Computed values

non-crystalline As0.36Se0.36Ga0.28 | r²SCAN+rVV10 (remark: a learned potential made the glass; its conductivities tend to be high) | minimum thermal conductivity κ_min at 300 K from the Cahill model 0.42 W/(m K) | Cahill minimum lattice thermal conductivity κ_min at high temperature 0.43 W/(m K) | longitudinal acoustic velocity 3.18 km/s | shear wave speed 1.79 km/s
non-crystalline Si0.49Al0.26Ba0.25O1.62 | r²SCAN+rVV10 (remark: a learned potential made the glass; this method failed its lab check; its conductivities tend to be low) | AF thermal conductivity at 600 K 0.788 W/(m K)